First-principles data

Cr$_2$W$_2$ZrHf (space group Imm2) by DFT (PBEsol) -> volume 16 Å³/atom
GeSe, sheet, uniaxial strain of +1.2% parallel to the shortest primitive vector by HSEsol -> computed E$_g$ (direct) 1.221 eV
LaBi2Pb (space group P4/mmm) by DFT (PBEsol) -> volume 30 Å³/atom
SbBNAs (space group R3m) by PBE+D3(BJ) -> ρ$_{calc}$ 5.564 g/cm3, average nearest-neighbor distance 2.160 angstrom, cell length a 2.739 angstrom, lattice parameter c 30.53 angstrom, average B-site bond length (3 nearest neighbors) 1.581 angstrom
trigonal Te, ε$_{biax}$ = +2% in the (0001) plane by DFT (PBEsol) -> lowest zone-center optical phonon frequency (negative if imaginary) 82.56 1/cm
Re2S3Se (space group R3m, #160) by PBE+D3(BJ) -> volume 17 Å³/atom
Al$_4$Cu$_3$LiO$_8$ (space group C2) by DFT (PBE) (remark: doubtful) -> harmonic mean of the directional hole effective masses 6.005 m₀
otavite (CdCO3) (space group R-3c), -1.2% biaxial strain in the (10-10) plane by HSE06@PBE -> computed E$_g$ 4.4 eV
Ti$_2$SrBaO$_6$ (space group Fm$\bar{3}$m), ε$_{biax}$ = -4.5% in the (001) plane by DFT (PBE) -> E$_{strained}$ − E$_{unstrained}$ 61.84 meV/atom, ⟨σ$_∥$⟩ (tension positive) -18.96 GPa
perovskite-type NbRbO$_3$ (space group Amm2) by DFT (PBEsol) -> lowest zone-center optical phonon frequency (negative if imaginary) 29.72 1/cm, direction-averaged optical dielectric constant 5.382, direction-averaged n(0) 2.320
In$_2$AgIrBa (space group I4mm), +1% [110] uniaxial strain by DFT (r2SCAN) -> electronic DOS in a window of about ±0.2 eV centered on the Fermi energy 0.576 states/eV per atom, E$_{strained}$ − E$_{unstrained}$ 0.206 meV/atom, uniaxial stress σ (positive in tension) 0.360 GPa
fluorite-type SnO$_2$ by DFT (PBE) (remark: doubtful) -> electronic DOS in a window of about ±0.2 eV centered on the Fermi energy 0.010 states/eV per atom, total-energy difference E − E_C2/c 0.050 meV/atom
BeBaTe$_2$ (space group P3m1) by DFT (PBEsol) -> lowest zone-center optical phonon frequency (negative if imaginary) 18.41 1/cm
Zn$_3$As$_2$S$_2$Cl$_8$ (space group C2/m) by DFT (PBEsol) -> computed E$_g$ (direct) 2.408 eV
Ga3AlSb4 (space group Cm), Cm order with 46% unlike pairs by DFT (PBEsol) -> formation energy per atom -0.1 eV/atom
Bi$_2$Sn$_2$Ni$_3$ (space group Cm) by DFT-LDA (remark: doubtful: the k-mesh, or the interpolation on it, may be too coarse) -> electronic DOS in a window of about ±0.2 eV centered on the Fermi energy 0.442 states/eV per atom
NbTaV$_2$O$_8$ (space group C2/m), +3% [100] uniaxial strain by MACE-MPA-0 (machine-learned potential) -> E$_{strained}$ − E$_{unstrained}$ 3.793 meV/atom, uniaxial stress σ (positive in tension) 3.580 GPa
ordered Hf$_{0.25}$Zr$_{0.75}$Si (space group Pm) by revPBE -> electronic DOS in a window of about ±0.2 eV centered on the Fermi energy 0.255 states/eV per atom
GaB$_2$N$_3$ (space group Cmcm), in the unit cell of AlB$_2$N$_3$ by TPSS -> harmonic mean of the directional hole effective masses 0.816 m₀
ordered Sc$_{0.6}$Ga$_{0.4}$N (space group R$\bar{3}$m), in the unit cell of Sc$_3$In$_2$N$_5$ by WC -> harmonic mean of the directional hole effective masses 0.541 m₀
Ga$_3$Al$_3$Sb$_3$Bi$_2$As (space group Cm), under 6 GPa pressure by PET-MAD-S 1.6 (machine-learned potential) -> volume 26 Å³/atom
ordered Hg$_{0.25}$Zn$_{0.75}$S (space group P3m1), +1.12% [1$\bar{1}$00]/[11$\bar{2}$0] shear strain by DFT (PBEsol) -> harmonic mean of the directional hole effective masses 0.499 m₀, E$_{strained}$ − E$_{unstrained}$ 0.214 meV/atom, shear stress τ 0.296 GPa
Ga$_2$CdZn$_2$GeO$_8$ (space group Cm), -1.5% [010] uniaxial strain, lateral dimensions fixed by DFT (PBE) -> average nearest-neighbor distance 1.962 angstrom, shortest Ga nearest-neighbour distance 1.853 angstrom, longest Ga bond length in the first coordination shell 2.080 angstrom
AgSbPCl (space group Amm2), under 3 GPa pressure by PBE+D3(BJ) -> longest Sb bond length in the first coordination shell 3.045 angstrom, ΔV/V$_0$ -4.627 %
SnGe3Se4, sheet by rSCAN (remark: doubtful: it relaxed to a cell whose proportions differ from the given one's by over 8%) -> E$_{vac}$ − E$_{CBM}$ 3.4 eV
Fe$_3$Zr$_2$Ge (space group P6$_3$/mmc) by DFT-LDA -> net spin moment 0.6 μB per atom
NbTi$_2$C$_2$N (space group I4mm) by PET-OMAD-S (machine-learned potential) -> volume 10 Å³/atom
ordered Mg$_{0.5}$Zn$_{0.5}$O (space group R3m), under 2 GPa pressure by DFT (r2SCAN) -> electron effective mass m* 0.29 m₀
ScGe$_2$NbO$_6$ (space group Amm2) by DFT (PBE) -> cell length a 7.926 angstrom, cell length b 5.883 angstrom, lattice parameter c 6.019 angstrom, ρ$_{calc}$ 4.486 g/cm3, average nearest-neighbor distance 1.928 angstrom, shortest Nb nearest-neighbour distance 1.823 angstrom
Al$_2$CuMg (space group Cmcm), +0.75% [100]/[010] shear strain by PET-OMAD-S (machine-learned potential) -> E$_{strained}$ − E$_{unstrained}$ 0.091 meV/atom, shear stress τ 0.251 GPa
SnTiSrPbO$_6$ (space group P4/mmm) by SevenNet-0 (machine-learned potential) -> volume 13 Å³/atom
DyGd2Pt (space group Pnma) by PBE+U -> cell length a 7.150 angstrom, cell length b 9.795 angstrom, lattice parameter c 6.508 angstrom